tetragonal Ca$_2$La$_4$Pb$_2$ON [I4/mmm] / DFT-r2SCAN (remark: without LO-TO splitting) / highest-frequency Γ mode without LO–TO splitting: 333 1/cm
tetragonal cobalt copper silicide Co$_2$CuSi$_2$ [P4/mbm] / DFT-r2SCAN / E$_{form}$: -0.30 eV/atom